* V_O near the m-HfO2(001)/a-SiO2 interface, distance to interface 2 = 0.5 Å, in m-HfO2: DFT-r2SCAN (remark: one site in one model; shallow levels aren't counted; includes a wider rearrangement of the stack) stable charge with the Fermi level at the VBM of monoclinic HfO2 2 e, stable charge with the Fermi level at the CBM of monoclinic HfO2 -1 e